Computed values

Pa-3 PdAs2(100) on I4/mmm BaO2(001) was studied in r2SCAN+rVV10, where its shortest distance across the interface equals 2.93 Å and its interface dipole potential step ΔV equals 0.922 eV.
R-3m TlErS2(0001) on P-3m1 BaMg2As2(0001) was studied in r2SCAN+rVV10, where its separation work equals 0.285 J/m², its shortest distance across the interface equals 2.90 Å and its interface dipole potential step ΔV equals -0.144 eV.
Ba₂CaP₂ in P2₁/c was studied in HSE06, where its HSE06 Fermi surface complexity factor for electrons equals 2.2, its minimum eigenvalue of the electron effective mass tensor at the HSE06 level equals 0.55 m0, its effective mass m* of electrons along the axis of largest mass from the HSE06 hybrid functional equals 2.83 m0, its minimum vertical separation between the two lowest conduction bands near the CBM (HSE06) equals 0.15 eV, its assured Fermi surface complexity factor for electrons from HSE06 equals 2.2 and its assured electron density-of-states effective mass (HSE06) equals 1.96 m0.
Within r2SCAN+rVV10, fcc Ag(111) deposited on cubic K₂Pt(110), fit 2 is found to have a shortest distance across the interface of 2.68 Å and an interface dipole potential step ΔV of 2.19 eV.
Fm-3m YP(100) on Pnnm In4Se3(010) was studied in r2SCAN+rVV10, where its shortest distance across the interface equals 2.92 Å and its interface dipole potential step ΔV equals -0.405 eV.
the MgI₂/HfNCl vdW heterojunction was studied in HSE06 with r2SCAN's spin-orbit shift, where its calculated band gap E_g of the bottom layer equals 3.37 eV and its calculated band gap E_g of the top layer equals 4.25 eV.
CuPd(110) on Hf-terminated orthorhombic perovskite-type SrHfO₃(010) was studied in r2SCAN+rVV10 with HSE06 band edges, where its n-type Schottky barrier equals 2.90 eV.
Within r2SCAN+rVV10, tetragonal Sr₄P₂O(001) deposited on cubic PbSe(100) is found to have a separation work of 0.794 J/m², a shortest distance across the interface of 2.83 Å and an interface dipole potential step ΔV of -1.77 eV.
cubic GaAs(100)/monoclinic NdS₂(100) was studied in r2SCAN+rVV10 with HSE06 band edges (remark: 4f levels left out), where its valence band offset ΔE_v (positive if lower in the substrate) equals 1.18 eV and its conduction band offset ΔE_c (positive if lower in the substrate) equals 1.46 eV.
Within r2SCAN+rVV10, P-3m1 TiTe2(0001) on F-43m YPtSb(110) is found to have a shortest distance across the interface of 2.71 Å and an interface dipole potential step ΔV of 1.21 eV.
cubic KCl(100) deposited on hexagonal BaAgP(101̄0) was studied in r2SCAN+rVV10, where its separation work equals 0.378 J/m², its shortest distance across the interface equals 2.64 Å and its interface dipole potential step ΔV equals -2.04 eV.
Within r2SCAN+rVV10, tetragonal Zr₂Si(001) deposited on cubic TaN(100) is found to have a separation work of 3.07 J/m², a shortest distance across the interface of 2.26 Å and a Φ(film) − Φ(substrate) of 0.993 eV.